ωB97X-D3(BJ) run on gaseous Zr(SiH3)Cl3⁺, doublet, cation of: trichloro(silyl)zirconium finished: r(Zr-Si) = 2.914 Å, centre-to-ligand Zr–Cl distance = 2.283 Å, Cl-Zr-Cl bond angle = 119 °, smallest Cl–Zr–Si bond angle = 85 °, largest Cl–Zr–Si bond angle = 86 °
ωB97X-D3(BJ) run on intermediate of the gas-phase reaction Zr(N(CH3)2)4 + cyclo[NHSiH2NHSiH2] → Zr(NHSiH2NHSiH2N(CH3)2)(N(CH3)2)3, singlet, with both the old and the new bonds; second reactant: a molecular model of a silazane ring of two Si; surface modeled: silicon nitride finished: Zr–Si bond length (additional bond between the reactants) = 2.86 Å, Mayer bond order for the additional inter-reactant Zr-Si bond = 0.19, Zr–H bond length (additional bond between the reactants) = 2.38 Å, Mayer bond order for the additional inter-reactant Zr-H bond = 0.17, Hirshfeld partial charge summed over the first reactant's atoms = 0.08 e